DFT results

Calculations on a Zn atom (bonded to 4 O; 3.68 Å from the defect) at an O vacancy holding one H (charge +1; as H on metal; the missing O was bonded to 1 Ga and 3 Zn; nearest metals Zn at 1.7 Å, Zn at 2.1 Å, Zn at 2.2 Å, Ga at 3.0 Å and Zn at 3.4 Å) in amorphous gallium zinc oxide with an atomic Ga:Zn ratio of 1:5 with DFT (r2SCAN) (remark: such values missed their lab check; a learned potential made the glass; the sign means little, as η is near 1) yield a C_Q (e²qQ/h) of ⁶⁷Zn of -17.2 MHz and a ηQ of 0.97.
With RPBE, we obtain for Ti at the coincidence interface of Mo(110) with Ti(0001) (area per solute 1.05 nm², surface cell ratio 15:14, relative rotation 0.4°, residual Ti strain 1.4% / -0.6%) (remark: not checked against measurements; an idealized interface, with no sites tried inside the Ti; the partner has distorted; a lower, rearranged form isn't counted) a segregation energy at the most stable site, relative to a substitutional site in bulk Mo (negative = favorable segregation) of 0.17 eV.
With DFT (r2SCAN), we obtain for the metal atom (of those within 4 Å) whose 1s level changes most at interstitial H (charge +1) in reduced-density amorphous InGaZnO4 (ρ = 5.53 g cm⁻³) (remark: such values missed their lab check; a learned potential made the glass; some sites aren't minima in HSE06; some sites include a lasting rearrangement of the glass) an average magnitude of C_Q(⁶⁷Zn) over 13 such Zn sites of 27.3 MHz, a smallest absolute ⁶⁷Zn quadrupole coupling constant C_Q among 13 sites occupied by Zn of 10.7 MHz, a maximum absolute nuclear quadrupole coupling constant C_Q of zinc-67 among 13 sites where that atom is zinc of 55.6 MHz and a variability (1 SD) in the magnitude of the ⁶⁷Zn QCC (C_Q) across 13 Zn-occupied sites of 11.5 MHz.
Calculations on SiBrI2* → SiI2* + Br* on Si-terminated HfSi(210) (b < c < a) with RPBE//rev-vdW-DF2 (remark: not checked against measurements) yield a surface reaction energy ΔE, each adsorbate in its own cell of -0.47 eV.